[HSE06] Na2SrCaHg2Bi2 (I-42d): calculated energy gap = 0.47 eV
[HSE06] Al3BS6 (P21): calculated energy gap = 3.83 eV
[HSE06] BiMgZnSc3S8 (R3m, rhombohedral): calculated energy gap = 1.60 eV
[HSEsol] Hg3V2O6 (mercury vanadium oxide) (P-1, triclinic): calculated energy gap = 1.85 eV
[r2SCAN] In2ThF6 (indium thorium fluoride) (P-62m, hexagonal): calculated energy gap = 2.48 eV
[GW (G0W0 from r2SCAN)] Co2Al4O9 (cobalt aluminum oxide) (P-3c1, trigonal), start: r²SCAN: calculated energy gap = 3.49 eV
[HSE06] CaV2O6 (calcium vanadium oxide) (I4mm, tetragonal): calculated energy gap = 1.25 eV
[r2SCAN+U] Ta2V4O9 (P-3c1): calculated energy gap = 1.40 eV